substoichiometric antipolar Pbca Hf0.75Zr0.25O2 missing 4.69% of its oxygen atoms, with the vacancies uncompensated (σ = 0, single SQS configuration, Hf24Zr8O61) was studied in r2SCAN+rVV10 (remark: not checked against measurements), where its shortest edge length of the pseudo-cubic unit cell equals 5.001 Å, its intermediate pseudocubic lattice constant equals 5.035 Å and its long-axis lattice parameter of the pseudocubic cell equals 5.225 Å. the gas-phase ion-pair formation e⁻ + ZnMe(SMe) → ZnMe⁺ + SMe⁻ + e⁻ was studied in PBE0-D3(BJ)//ωB97X-D3(BJ) (remark: not checked against measurements), where its thermochemical threshold at 0 K equals 8.92 eV.